First-principles data

Compound  Symmetry  Case  Functional  Result
orthorhombic ordered Al0.5Ga0.5BN2  Amm2  -  PET-MAD-S 1.6+D3(BJ) (machine-learned potential)  v_L (polycrystal) 10.84 km s⁻¹; isotropic aggregate V_S 6.430 km s⁻¹; Debye temperature from elastic constants 1054 K
trigonal NbTaHfC3  P-3m1  Ti_Hf defect, 1 in 6  DFT (PBE)  average DOS within approximately ±0.4 eV of the Fermi level 0.282 states/eV per atom
germanium(II) sulfide  -  neutral Ge_S defect in a sheet, 32-atom cell  HSE06@PBE  theoretical largest energy gap near the Fermi level 1.339 eV; theoretical gap between the highest occupied and lowest unoccupied levels 1.339 eV
CdBiO2Br  P21/m  -  DFT (PBEsol)  cell length a 6.364 Å; b-axis length 4.183 Å; unit cell dimension c 7.581 Å